Compound & Space group & Method & Result \\
\hline
ScSbO$_4$ & #88 & r2SCAN meta-GGA & net magnetization 0.00 μB/atom \\
Co$_4$Al$_2$O$_9$ & #165 & r2SCAN+U & G-modulus 168 GPa; Young's modulus 416 GPa \\
GdMnC$_2$ & #38 & r2SCAN meta-GGA & largest site-resolved magnetic moment 7.04 μB; μ$_{0M}$ 1.04 T; abs((N_↑ − N_↓)/(N_↑ + N_↓)) at E$_F$ 22 %; energy gain of the FM state over the most stable alternative spin configuration -52 meV per magnetic atom \\
CrVO$_3$F & #4 & r2SCAN+U & net magnetization 0.67 μB/atom \\
Ca$_4$Mn$_2$RuO$_9$ & #1 & r2SCAN+U & largest site-resolved magnetic moment 3.95 μB; μ$_{0M}$ 0.00 T; energy gain of the FM state over the most stable alternative spin configuration -90 meV per magnetic atom \\
CoTe & #194 & isotropic Eliashberg theory in PBEsol & superconducting critical temperature T$_c$ from the isotropic Eliashberg equations 0.1 K \\
SrI2 & R-3 & r2SCAN+rVV10 & net magnetization 0.00 μB/atom \\
CsAuO & #63 & HSE06 hybrid DFT & computed band gap 2.37 eV \\